Calculated properties

Compound & Space group & Case & Method & Remark & Result \\
\hline
borosilicate glass with four B to 15 Si (modelled as Si30B8O72) & - & reaction Si-O + NH3 → Si-NH2 + H-O of one molecule with one Si-O bond, at one 1.61 Å bond picked as typical, with the attacked Si bonded to 4 O, and the leaving O to 2 Si at an angle of 144° to the bond & PBE0-D3(BJ) on r2SCAN+rVV10 geometries & barely checked against measurements; the glass is a bond-switching model; probably about 0.2 eV too low, to judge by coupled cluster on molecules & relative TS energy ΔETS (w.r.t. the gas-phase reactant and guest-free glass) 1.59 eV; reaction barrier measured from the molecule's most stable state beside the bond 1.96 eV \\
bare anatase TiO2(101) & - & surface O atom (bonded to 3 Ti, and to Zr of the adsorbate; 0.8 Å below the adsorbate-free surface's top heavy atom) beside intact adsorbed ZrCl4, coverage 0.86 per nm² & r2SCAN+rVV10 & - & shortest O-Ti bond distance 1.96 angstrom; longest O–Ti bond 2.04 angstrom; substrate–adsorbate bond distance d(O–Zr) 2.79 angstrom \\
isolated slab with 6 metal-atom layers built from bulk ferroelectric Pca21 ZrO2 in the (010) orientation & - & polar axis c, 2×1 cell, bare, doped with 2 Gd for Zr and 1 O vacancy per 54 Å² cell, dopants in the second cation layer & r2SCAN on r2SCAN+rVV10 geometries & the same calculation in r2SCAN+rVV10 missed its lab check; the doped film is only metastable; the doped film is only metastable with the dopants in the middle; includes a rearrangement of a face with the dopants in the middle & segregation energy relative to the film center (negative if favorable) 0.217 eV per Gd \\
amorphous indium-zinc oxide (2:1 In:Zn) & - & O atom (bonded to 2 In and 1 Zn; 2.95 Å from the defect) at interstitial H (charge -1; as H on metal; nearest metals In at 1.8 Å, In at 1.9 Å, Zn at 2.6 Å, In at 3.2 Å and Zn at 3.5 Å) & HSE06 on r2SCAN geometries & such values missed their lab check; a learned potential made the glass; usually not the lowest form at this charge & ¹⁷O quadrupole coupling constant (C_Q) 3.74 MHz \\
reaction IrCp(CO)2* → Ir(CO)2* + (Cp)* on Ir(100) & - & - & RPBE//rev-vdW-DF2 & this method puts whole depositions too far uphill; an adsorbate's ring lies on the surface, and has nearly left its metal & reaction energy with each species adsorbed separately -0.87 eV \\
Si & - & (Pt_Si–Ga_Si) defect complex, charge 0, spin 1/2, about Cs symmetry, nucleus: Si with 4 Si at 2.35 to 2.36 Å, 3.95 Å from the atom with the most spin, mean of 2 alike & r2SCAN on HSE06 geometries & - & local spin population from Voronoi analysis 0.037 electrons \\
NiSi & Pnma & randomly distributed substitutional Pd on Ni sites, 12.0 per 100 lattice sites, or 24% of the Ni sites & LDA on PBEsol geometries & - & density of states at the Fermi level 0.28 states/(eV atom) \\
bixbyite In2O3 & Ia-3 & Mo on In's site next to N on O's site, charge +2, C1 symmetry, further mode above the host's phonon bands: the only one, largest on an O with 1 Mo, 3 In, 2 O and 1 N as neighbours & r2SCAN & - & ω_harm 642 1/cm \\
monoclinic HfO2 & P21/c & (Si_Hf–Sc_Hf) defect complex, charge 0, spin 1/2, about C1 symmetry, nucleus: Hf with 7 O at 2.03 to 2.25 Å, 2.21 Å from the atom with the most spin & DD-PBE0 on HSE06 geometries & a lower, rearranged state exists; the isotropic part lacks core polarization & isotropic component of the ¹⁷⁷Hf hyperfine tensor -21.3 MHz; axial part (A∥ − A_iso)/2 of the ¹⁷⁷Hf hyperfine tensor -0.66 MHz \\
heavily Re-doped In2O3 (Ia-3) with 3.12% substitution on the In sublattice (9.5×10²⁰ cm⁻³) & - & periodic array of neutral dopants, site beside 6 O, at the undoped r2SCAN lattice, site symmetry -3, no spin-orbit coupling & HSE06 on r2SCAN geometries & not checked against measurements & EF − EC (undoped host with the same number of electrons in jellium) 1.230 eV \\
V_C near the nitrided SiO2/4H-SiC interface on the polar faces & - & 0.8 Å into the 4H-SiC from interface 2, the C face, (000-1), of 4H-SiC against nitrided SiO2, at a site bonded to 1 O + 3 Si & HSE06 & one site in one model; the defect moves or rebonds away from this site & spin-only total magnetic moment of the supercell, charge state +2 0.00 μB; closest O···Si approach across the vacancy at charge state +2 1.85 angstrom \\
product adduct in the gas-phase ligand-exchange reaction of WOF4 with AlI3 to give WOF3I and AlFI2 & - & singlet & PW6B95-D3(BJ)//ωB97X-D3(BJ) (ωB97X-V for some structures) & not checked against measurements & ΔH(298 K) relative to separated reactants -122.0 kJ/mol \\
O vacancy near the SiO2/Si0.75Ge0.25(001) interface, with Si0.75Ge0.25 strained to Si & - & 2.0 Å into the amorphous SiO2 from interface 1, total charge 0, reaction: Si-Si + HF → Si-F + H-Si & r2SCAN + transition-state theory with a kT/h prefactor & one path at one site in one model; may include a change elsewhere in the stack; not checked against measurements & base-10 logarithm of the zero-point-corrected forward rate in s⁻¹ at 125 °C 1.6; base-10 logarithm of the zero-point-corrected forward rate in s⁻¹ at 400 °C 6.5; common logarithm of the zero-point-corrected back-reaction rate in s⁻¹ at 125 °C -18.0; common logarithm of the zero-point-corrected back-reaction rate in s⁻¹ at 400 °C -5.2 \\
Rh & Fm-3m & interstitial-interstitial C–N complex, 108-site supercell, 2.88 Å apart, sharing 2 host neighbours, C beside 6 Rh, N beside 6 Rh & PBEsol on rescaled r2SCAN geometries & not checked against measurements & E_bind (> 0 attractive, < 0 repulsive) -0.227 eV \\
amorphous indium-gallium oxide (3:1 In:Ga) & - & H atom (neighbours In at 1.85 Å (which has 5 O), In at 1.95 Å (5 O); nearest O at 2.49 and 2.63 Å; H at 2.08 Å) at an O vacancy holding two H (charge 0; as two H on metals; the missing O was bonded to 3 In and 1 Ga; nearest metals Ga at 2.1 Å, In at 2.2 Å, In at 2.2 Å, In at 2.3 Å and In at 3.6 Å) & HSE06 on r2SCAN geometries & such values missed their lab check, which had only other elements; a learned potential made the glass & ²H quadrupole coupling C_Q (eQV_zz/h) 0.073 MHz; asymmetry parameter of the nuclear quadrupole interaction 0.03 \\
bare tetragonal SrTiO3(001), SrO-ended & - & ordered monolayer of the thiol C18H38S (R-SH → RS* + H*, R = octadecyl, H* on a surface anion), 3.3 molecules per nm², 1 per cell & BEEF-vdW on rev-vdW-DF2 geometries & this kind of calculation missed its lab check; such changes were mostly too negative & surface-dipole contribution to the work function change on coating (vacuum-level step, no band bending) 2.53 eV \\
(101)-oriented α-cristobalite SiO2 with a single-silanol surface concentration of 4.9 × 10¹⁴ cm⁻² & - & C atom (in a molecule with no bond to the surface; bonded to N and 3 C; one of 2 alike) of intact adsorbed W(NtBu)2(NMe2)2, coverage 0.61 per nm² & PBEsol ΔSCF on r2SCAN+rVV10 geometries & not checked against measurements & core-level C 1s binding-energy shift (relative to C bonded to N and 3 C in gaseous W(NtBu)2(NMe2)2) 0.25 eV \\
amorphous indium gallium zinc oxide with an atomic ratio of In:Ga:Zn = 1:1:2 & - & O atom (bonded to 1 Ga and 2 Zn; 2.64 Å from the defect) at an O vacancy with one H 4.3 Å away (charge -1; as H on metal; the missing O was bonded to 2 In and 2 Zn; the metals nearest to the vacant site are In at 1.7 Å, Zn at 1.9 Å, Zn at 2.0 Å, Zn at 2.6 Å and Zn at 3.3 Å) & LAK on r2SCAN geometries & such values missed their lab check; a learned potential made the glass; it may ionize in a larger cell; metals trap two of the electrons, and in HSE06 such forms are almost never as stable as charge +1; includes a lasting rearrangement of the glass & ¹⁷O quadrupole coupling constant (C_Q) -4.24 MHz \\
CO2 adsorbed on Si-terminated tetragonal MoSi2(112) precovered with 9.7 CO per nm² & - & 1.24 nm² cell & rev-vdW-DF2 & the surface itself rearranges; the layer rearranges into a higher form than its reference, and a lower one may exist; an adsorbed state may be short-lived; the layer has a lower arrangement that the search missed; may include a further rebuilding of the surface & Bader charge on the adsorbate (net) -1.37 e; change in surface work function after adsorption -0.16 eV; ω_max of the adsorbate (harmonic) 1747 1/cm \\
an extra Pb atom in hydrogenated amorphous silicon nitride (SiN:H) with 20% H & - & charge +3, Fermi level at mid-gap, mean over cells' lowest sites & HSE06 on r2SCAN geometries & not checked against measurements; the glass is a bond-switching model; charge or spin leaves the guest in some cells; the guest binds to a flaw of the glass in some cells; this method may prefer other sites & incorporation energy relative to an isolated Pb atom 1.96 eV \\
Se vacancy with one N atom added, near the a-Al2O3/ML-WSe2 interface & - & 1.6 Å into the monolayer WSe2 from interface 1 & HSE06+D3(BJ) & one site in one model; this method missed its lab check & Fermi contact coupling of 14N at the atom carrying the most spin, charge state 0 29.3 MHz \\
Si on W's site beside a vacancy of S in free-standing monolayer 2H-WS2 & - & - & HSE06 & a lower bound, as the guest's own compounds aren't counted; not checked against measurements & neutral defect formation energy (W-rich, Si from diamond-structure Si) 4.32 eV; neutral defect formation energy (S-rich, Si from diamond-structure Si) 2.95 eV \\
clean Mo(110) surface & - & band of the antisymmetric C-H stretch of CH3 bonded to N (2 modes per cell) at the reacting site before the step NMe2* → NMe* + CH3* (earlier: NMe2 is adsorbed alone), 1.1 nm² cell & rev-vdW-DF2 & not checked against measurements & surface-normal component of the infrared intensity per cell 1.7 km/mol \\
aqueous-phase rupture of the Si-H bond of the Si model SiH2(SiH3)-H by HF2⁻ accompanied by NH4⁺ & - & 3 further explicit waters, etchant at 1 mol/L, its parts already together, associative path & PBE0-D3(BJ)/SMD//B3LYP-D4 & this method missed its lab check & reactant-complex free energy at 25 °C, referenced to the free reactants 33.1 kJ/mol; relative Gibbs energy of TS1 (Si-F bond forming and H transfer, 25 °C, separated reactants taken as zero) 69.9 kJ/mol; ΔGIM relative to the sum of the isolated reactants (adduct intermediate, T = 25 °C) 66.0 kJ/mol; Gibbs energy change from the separated reactants to transition state 2 (Si–H bond scission accompanied by hydrogen transfer) at 25 °C 72.0 kJ/mol; ΔG of the product complex vs. separated reactants (25 °C) -36.3 kJ/mol \\